diamond cubic Si in Fd-3m, As on Si's site next to Te on Si's site, charge +1, atom: As with 3 Si at 2.35 to 2.36 Å, part of the defect; r2SCAN ΔSCF (remark: such values missed their lab check; one k-point can split like atoms by about 0.3 eV); core-level As 3d binding-energy shift (relative to As on Si's site at charge +1) -1.20 eV; initial-state part of the As 3d shift (relative to As on Si's site at charge +1) -1.02 eV; final-state (screening) part of the As 3d shift (relative to As on Si's site at charge +1) -0.18 eV
Al<sub>2</sub>O<sub>3</sub> on In<sub>0.5</sub>Ga<sub>0.5</sub>As(001) with As termination, As atom (bonded to 1 H at 1.50 Å, 1 As at 2.48 Å, 1 Ga at 2.57 Å and 1 In at 2.66 Å; 1.4 Å into the In0.5Ga0.5As from the interface) in a stack; HSE06 ΔSCF (remark: atoms' shifts narrowly missed their lab check; one small model of the interface; the alloy is an ordered stand-in); core-level As 3d binding-energy shift (relative to the mean line inside the In0.5Ga0.5As) 1.03 eV
zinc-blende GaAs in F-43m, vacancy of Ga, charge -3, atom: As with 3 Ga at 2.42 Å, 2.2 Å from the defect; r2SCAN ΔSCF (remark: such values missed their lab check; one k-point can split like atoms by about 0.3 eV); core-level As 3d binding-energy shift (relative to the perfect crystal) -1.32 eV; initial-state part of the As 3d shift (relative to the perfect crystal) -1.28 eV; final-state (screening) part of the As 3d shift (relative to the perfect crystal) -0.04 eV
cubic BAs, Si at the B position (Si<sub>B</sub>), charge +1, atom: As with 3 B at 2.06 Å and 1 Si at 2.28 Å, 2.3 Å from the defect; HSE06 ΔSCF on r2SCAN geometries (remark: such values missed their lab check); core-level As 3d binding-energy shift (relative to the perfect crystal) 0.62 eV